DFT results

We ran r2SCAN+rVV10 on the short-circuited CoSi$_{2}$(111)/wz-Al$_{0.67}$Sc$_{0.33}$N(0001)/CoSi$_{2}$(111) heterostructure with each electrode terminated by its Si plane (8 cation planes thick, ordered alloy with zigzag chains of the rarer cation, fluorite-type CoSi2 strained to fit the film, abrupt single-domain model, polarized from bottom to top, with one N moved from the film's outermost layer into the electrode at the top interface, one per 83 Å², neutral cell, planes counted from the interface that the polarization points away from) (remark: not checked against measurements; an electrode reconstructed) and found that its average Bader charge of the cations in cation plane 7 is 2.22 e and its average Bader charge of the cations in cation plane 8 is 2.01 e.

We ran r2SCAN+rVV10 on the W/o-Hf$_{0.5}$Zr$_{0.5}$O$_{2}$/W stack in short circuit ((001)-oriented Pca2_1 film, (110)-oriented metal) (8 cation planes thick, ordered alloy, bcc W strained to fit the film, abrupt single-domain model, polarization counted from cubic fluorite, with Ta in place of all the outermost cations and 1/2 O added for each outermost cation at its top interface, polarized away from the top interface, planes counted from the interface that the polarization points away from) (remark: not checked against measurements) and found that its average Bader charge of the cations in cation plane 7 is 2.66 e and its average Bader charge of the cations in cation plane 8 is 2.30 e.

We ran r2SCAN+rVV10 on ferroelectric t-BaTiO$_{3}$(001) (P4mm) between (001)-oriented platinum plates with no voltage across them (13 cation planes thick, ending in BaO, fcc Pt strained to fit the film, abrupt single-domain model, planes counted from the interface that the polarization points away from) (remark: not checked against measurements) and found that its average Bader charge of the cations in cation plane 7 is 1.56 e, its average Bader charge of the cations in cation plane 8 is 2.28 e, its average Bader charge of the cations in cation plane 9 is 1.57 e, its average Bader charge of the cations in cation plane 10 is 2.28 e, its average Bader charge of the cations in cation plane 11 is 1.57 e and its average Bader charge of the cations in cation plane 12 is 2.27 e.

We ran r2SCAN+rVV10 on a short-circuited capacitor of tetragonal P4mm PbTiO$_{3}$(001) with VN(001) electrodes (17 cation planes thick, ending in TiO2, rock-salt VN strained to fit the film, abrupt single-domain model, planes counted from the interface that the polarization points away from) (remark: not checked against measurements; the electrode is strained by up to 5.3%) and found that its average Bader charge of the cations in cation plane 7 is 2.30 e, its average Bader charge of the cations in cation plane 8 is 1.43 e, its average Bader charge of the cations in cation plane 9 is 2.30 e, its average Bader charge of the cations in cation plane 10 is 1.43 e, its average Bader charge of the cations in cation plane 11 is 2.29 e and its average Bader charge of the cations in cation plane 12 is 1.43 e.

When a tetragonal BaTiO$_{3}$(001) film (space group P4mm) between two short-circuited RuO$_{2}$-terminated SrRuO$_{3}$(001) electrodes (17 cation planes thick, ending in BaO, cubic perovskite SrRuO3 strained to fit the film, abrupt single-domain model, with Ca in place of all the outermost cations at its top interface, polarized toward the top interface, planes counted from the interface that the polarization points away from) is calculated with r2SCAN+rVV10 (remark: not checked against measurements), the average Bader charge of the cations in cation plane 7 is 1.56 e, the average Bader charge of the cations in cation plane 8 is 2.30 e, the average Bader charge of the cations in cation plane 9 is 1.56 e, the average Bader charge of the cations in cation plane 10 is 2.30 e, the average Bader charge of the cations in cation plane 11 is 1.56 e and the average Bader charge of the cations in cation plane 12 is 2.30 e.

When the MoN(0001)/w-Ga$_{0.67}$Sc$_{0.33}$N(0001)/MoN(0001) junction in short circuit with Mo termination of both electrodes (8 cation planes thick, ordered alloy with zigzag chains of the rarer cation, NiAs-type MoN strained to fit the film, single domain, planes counted from the interface that the polarization points away from) is calculated with r2SCAN+rVV10 (remark: not checked against measurements; an interface reacted), the average Bader charge of the cations in cation plane 7 is 1.30 e and the average Bader charge of the cations in cation plane 8 is 0.48 e.

We ran r2SCAN+rVV10 on a shorted capacitor of polar (Pca21) Hf0.5Zr0.5O2 (001) between Mo(110) electrodes (8 cation planes thick, ordered alloy, bcc Mo strained to fit the film, abrupt single-domain model, polarization counted from cubic fluorite, with 1/2 O added and 1/2 H added for each outermost cation at its top interface, polarized toward the top interface, planes counted from the interface that the polarization points away from) (remark: not checked against measurements) and found that its average Bader charge of the cations in cation plane 7 is 2.67 e and its average Bader charge of the cations in cation plane 8 is 2.51 e.

We ran r2SCAN+rVV10 on a shorted capacitor of tetragonal (P4mm) PbTiO3 (001) between Pd(001) electrodes (17 cation planes thick, ending in PbO, fcc Pd strained to fit the film, abrupt single-domain model, planes counted from the interface that the polarization points away from) (remark: not checked against measurements) and found that its average Bader charge of the cations in cation plane 7 is 1.43 e, its average Bader charge of the cations in cation plane 8 is 2.30 e, its average Bader charge of the cations in cation plane 9 is 1.43 e, its average Bader charge of the cations in cation plane 10 is 2.30 e, its average Bader charge of the cations in cation plane 11 is 1.43 e and its average Bader charge of the cations in cation plane 12 is 2.30 e.

We ran r2SCAN+rVV10 on a Pca21 Hf$_{0.5}$Zr$_{0.5}$O$_{2}$(001) capacitor with SrO-terminated SrVO$_{3}$(001) electrodes under short-circuit boundary conditions (8 cation planes thick, ordered alloy, cubic perovskite SrVO3 strained to fit the film, abrupt single-domain model, polarization counted from cubic fluorite, planes counted from the interface that the polarization points away from) (remark: not checked against measurements; the electrode is strained by up to 6.8%) and found that its average Bader charge of the cations in cation plane 7 is 2.67 e and its average Bader charge of the cations in cation plane 8 is 2.60 e.

We ran r2SCAN+rVV10 on a PbTiO$_{3}$(001) thin-film capacitor (polar tetragonal P4mm phase) with Co-terminated CoAl(001) electrodes at zero bias (short circuit) (17 cation planes thick, ending in TiO2, CsCl-type CoAl strained to fit the film, abrupt single-domain model, planes counted from the interface that the polarization points away from) (remark: not checked against measurements) and found that its average Bader charge of the cations in cation plane 7 is 2.30 e, its average Bader charge of the cations in cation plane 8 is 1.43 e, its average Bader charge of the cations in cation plane 9 is 2.30 e, its average Bader charge of the cations in cation plane 10 is 1.43 e, its average Bader charge of the cations in cation plane 11 is 2.30 e and its average Bader charge of the cations in cation plane 12 is 1.43 e.

We ran r2SCAN+rVV10 on ferroelectric t-KNbO$_{3}$(001) (P4mm) between (001)-oriented rhodium plates with no voltage across them (17 cation planes thick, ending in NbO2, fcc Rh strained to fit the film, abrupt single-domain model, planes counted from the interface that the polarization points away from) (remark: not checked against measurements) and found that its average Bader charge of the cations in cation plane 7 is 2.86 e, its average Bader charge of the cations in cation plane 8 is 0.83 e, its average Bader charge of the cations in cation plane 9 is 2.86 e, its average Bader charge of the cations in cation plane 10 is 0.83 e, its average Bader charge of the cations in cation plane 11 is 2.86 e and its average Bader charge of the cations in cation plane 12 is 0.83 e.

We ran r2SCAN+rVV10 on a wurtzite Al$_{0.67}$Sc$_{0.33}$N(0001) capacitor with short-circuited Pt(111) electrodes (8 cation planes thick, ordered alloy with zigzag chains of the rarer cation, fcc Pt strained to fit the film, single domain, with 1 N added for each outermost cation at its top interface, polarized away from the top interface, planes counted from the interface that the polarization points away from) (remark: not checked against measurements; an interface reacted) and found that its average Bader charge of the cations in cation plane 7 is 2.23 e and its average Bader charge of the cations in cation plane 8 is 2.19 e.

When a shorted capacitor of wurtzite Al0.67Sc0.33N (0001) between Al(111) electrodes (12 cation planes thick, ordered alloy with zigzag chains of the rarer cation, fcc Al strained to fit the film, abrupt single-domain model, planes counted from the interface that the polarization points away from) is calculated with r2SCAN+rVV10 (remark: not checked against measurements; an electrode reconstructed), the average Bader charge of the cations in cation plane 7 is 2.23 e, the average Bader charge of the cations in cation plane 8 is 2.23 e, the average Bader charge of the cations in cation plane 9 is 2.23 e, the average Bader charge of the cations in cation plane 10 is 2.23 e, the average Bader charge of the cations in cation plane 11 is 2.23 e and the average Bader charge of the cations in cation plane 12 is 2.06 e.

We ran r2SCAN+rVV10 on the short-circuited TiN(111)/wz-Al$_{0.67}$Sc$_{0.33}$N(0001)/TiN(111) heterostructure with each electrode terminated by its Ti plane (8 cation planes thick, ordered alloy with zigzag chains of the rarer cation, rock-salt TiN strained to fit the film, abrupt single-domain model, with 1/3 N removed for each outermost cation at its top interface, polarized toward the top interface, planes counted from the interface that the polarization points away from) (remark: not checked against measurements; the electrode is strained by up to 5.6%) and found that its average Bader charge of the cations in cation plane 7 is 2.18 e and its average Bader charge of the cations in cation plane 8 is 1.05 e.

We ran r2SCAN+rVV10 on a shorted capacitor of tetragonal (P4mm) KNbO3 (001) between Ag(001) electrodes (17 cation planes thick, ending in KO, fcc Ag strained to fit the film, abrupt single-domain model, planes counted from the interface that the polarization points away from) (remark: not checked against measurements) and found that its average Bader charge of the cations in cation plane 7 is 0.83 e, its average Bader charge of the cations in cation plane 8 is 2.87 e, its average Bader charge of the cations in cation plane 9 is 0.83 e, its average Bader charge of the cations in cation plane 10 is 2.87 e, its average Bader charge of the cations in cation plane 11 is 0.83 e and its average Bader charge of the cations in cation plane 12 is 2.87 e.